{"compound": "pristine RuAl(110)", "system": "C atom (bonded to 3 H and Al, and to Ru of the surface) of intact adsorbed AlMe2(OiPr), surface coverage 1.00 nm⁻²", "method": "RPBE ΔSCF on r²SCAN+rVV10 geometries", "remark": "its lab check passed, but had no case like this; at best metastable, as a reacted form is lower", "BE(C 1s) relative to the Fermi edge with single-line experimental calibration [eV]": 283.72}
{"compound": "β-silicon nitride", "space_group": "P6_3/m", "system": "complex of a vacant N site and a Si-on-N antisite (VN–SiN), charge +1, spin 1/2, on the N site with 3 Si at a mean 1.73 Å and the N site with 3 Si at a mean 1.74 Å, about C1 symmetry, nucleus: Si with 3 N at 1.73 to 1.74 Å, 3.02 Å from the atom with the most spin", "method": "HSE06", "atomic spin population (Voronoi partitioning) [electrons]": 0.205, "integrated s spin density inside the atomic PAW sphere [electrons]": 0.033, "PAW-sphere p spin population of the atom [electrons]": 0.068, "d contribution to the site's PAW-sphere spin magnetisation [electrons]": 0.010}
{"compound": "bare Mo(110) slab", "system": "surface Mo atom (bonded to 10 Mo, and to F of the adsorbate; level with the adsorbate-free surface's top heavy atom; one of 4 alike) beside reacted F2 (split into 2 × F (on Mo)), surface coverage 0.89 nm⁻²", "method": "PBEsol ΔSCF on r²SCAN+rVV10 geometries", "remark": "its lab check passed, but had no case like this; other products may be lower", "BE(Mo 3d5/2) relative to the Fermi edge with single-line experimental calibration [eV]": 227.86, "Mo 3d5/2 core-level shift with respect to the substrate line [eV]": -0.04}
{"compound": "O vacancy near the interface of monoclinic HfO2(001) on amorphous SiO2", "system": "site in the amorphous SiO2 film, 3.5 Å off interface 2, CN = 2 (Si)", "method": "HISS", "remark": "one site in one model; includes a wider rearrangement of the stack; the same calculation in HSE06 missed its lab check", "effective correlation energy U_eff at charge state +1 [eV]": -1.81}
{"compound": "amorphous Al2O3 surface bearing 7.2 OH groups per nm²", "system": "reaction O-H* + HfCl4 → O-HfCl3* + HCl at a full inhibitor layer of bis(dimethylamino)dimethylsilane (bound by SiMe2(NMe2)2 + H* → SiC4H12N* + C2H7N; 1.8 per nm²), less one molecule per cell,, A = 1.11 nm², P = 10 Pa", "method": "transition-state theory on optB88-vdW//r²SCAN+rVV10", "remark": "not checked against measurements; one patch of a glass that a learned potential made; the slab has a lower form; with estimated vibrations", "log10 of the site-normalized net reaction rate in s⁻¹ at 150 °C, with competing channels neglected": 1.9, "log10 of the site-normalized net reaction rate in s⁻¹ at 250 °C, with competing channels neglected": 3.8, "log10 of the site-normalized net reaction rate in s⁻¹ at 350 °C, with competing channels neglected": 4.1}
{"compound": "single H atom inserted into amorphous W2N", "system": "in one cell, at the highest saddle of the easiest endless path, with nearby atoms W 1.88, W 1.91, W 2.01, W 2.36 Å away, without zero-point energy", "method": "RPBE on rescaled r²SCAN geometries", "remark": "not checked against measurements; the glass itself settled at a site, which makes this unsure; for H in metallic glasses such barriers are mostly above the measured ones; a learned potential made the glass", "diffusivity activation energy (Ea) [eV]": 0.74}
{"compound": "In-Zn-O in the amorphous phase (In:Zn at. ratio 1:1)", "system": "O atom (bonded to 2 In and 1 Zn; 3.03 Å from the defect) at interstitial H (charge -1; as H on metal; nearest metals In at 1.8 Å, Zn at 2.3 Å, Zn at 2.6 Å, Zn at 2.7 Å and In at 3.2 Å)", "method": "r2SCAN", "remark": "such values missed their lab check; a learned potential made the glass; usually not the lowest form at this charge", "oxygen-17 quadrupolar coupling C_Q [MHz]": 4.60, "EFG asymmetry parameter η": 0.64}
{"compound": "H2(ads) on clean Ir(111)", "system": "molecularly adsorbed at 0.98 per nm²", "method": "rev-vdW-DF2", "remark": "the same calculation in r2SCAN+rVV10 missed its lab check; at best metastable, as a reacted form is lower in r2SCAN+rVV10", "electronic adsorption energy ΔE_ads, exothermic negative [eV]": -0.05}